We ran sX-LDA on a Ca substitutional on Mg in tetragonal MgGa2Te4 (magnesium gallium telluride) in I-4 (1 out of 5) and found that its computed max. energy gap near EF is 1.972 eV and its computed electronic gap between occupied and empty levels is 1.972 eV.

We ran HSE06 on a Mn substitutional on Os in α-OsP4 in P21/c (1 out of 6) (remark: doubtful: the step to a band edge, which was taken from another method's bands, may not hold here) and found that its computed max. energy gap near EF is 0.954 eV and its computed electronic gap between occupied and empty levels is 0.954 eV. When undoped OsP4 (r, CdP4 type, P21/c) is measured, the band gap is 0.4 eV (powder, 300 to 500 K, thermal gap, twice the resistivity activation energy, resistivity vs temperature).

When an Ag substitutional on Ca in monoclinic CaWO4 (calcium tungsten oxide) in P2/c (1 out of 4) is calculated with HSE06, the computed max. energy gap near EF is 2.545 eV, the computed electronic gap between occupied and empty levels is 1.183 eV, the net μ_spin per cell is 1 μB and the largest on-site spin moment is 0.550 μB.

When Sn substituting for As (site 2 of 4) in BaIn2As2 in P2/m (1 in 16) is calculated with HSE06, the computed max. energy gap near EF is 0.271 eV and the computed electronic gap between occupied and empty levels is 0.000 eV.